surface step CH<sub>3</sub>OH* + Br* → CH<sub>3</sub>O* + HBr* on an Mo(110) slab carrying 5.3 preadsorbed Br atoms per nm², cell cross-section 1.12 nm^2 by rev-vdW-DF2 (remark: this method missed its lab check on clean surfaces' barriers) → TS energy shift, covered minus clean surface, gas-referenced 0.80 eV
the reaction Ru(chd)(CO)3* → Ru(CO)3* + chd* on Ru(0001) precovered with 7.5 NH per nm², 1.59 nm² cell, chd: 1,3-cyclohexadiene by RPBE//rev-vdW-DF2 (remark: only an estimate, as no saddle converged; the clean surface's value is doubtful) → TS energy shift, covered minus clean surface, gas-referenced 0.33 eV